| Compound | Space group | Functional | Result |
|---|---|---|---|
| Ge3Si7 | R3m | PET-OMat-S (machine-learned potential) | shear modulus (Hill average) 56.68 GPa; Young's modulus (Hill average) 136.7 GPa; elastic constant C11 160.5 GPa; elastic constant C12 40.60 GPa; elastic constant C13 31.10 GPa; elastic constant C33 169.5 GPa |
| SnSi5 | C2/m | GFN1-xTB (tight binding) | shear modulus (Hill average) 37.28 GPa; Young's modulus (Hill average) 97.09 GPa; Poisson's ratio (Hill average) 0.302; Vickers hardness (empirical estimate) 5.629 GPa; longitudinal speed of sound in a polycrystal 6.554 km/s; transverse speed of sound in a polycrystal 3.489 km/s |